Within HSEsol, the (110) surface plane of Ti4Co5Cu in #123 (8.4 Å film) is found to have a work function of 4.51 eV.

Within rev-vdW-DF2, a film with its surfaces parallel to the (001) planes of RhPt3In (about 8 Å thick ({110} on the underlying tetragonal axes), with Ga for the outermost In) is found to have a work function of 5.46 eV.

The (110) surface of PtAu3 in P4/mmm (8.1 Å film) was studied in r2SCAN, where its work function equals 5.29 eV.

The (001) surface plane of AgAsS in #62 (14.8 Å film) was studied in r2SCAN, where its work function equals 4.83 eV.

Within PBEsol, the (10-10) surface plane of FeCoSi in #189 (5.1 Å film) is found to have a work function of 4.64 eV.

The (010) surface of HfZr3N2 in Amm2 (11.4 Å film) was studied in HSE06, where its work function equals 3.33 eV.

Within r2SCAN, the (11-20) surface plane of La2AuZnSi2 in #187 (10.6 Å film) is found to have a work function of 3.61 eV.

The (100) surface plane of LaPd2Ga2 in #129 (4.4 Å film) was studied in PBEsol, where its work function equals 4.00 eV.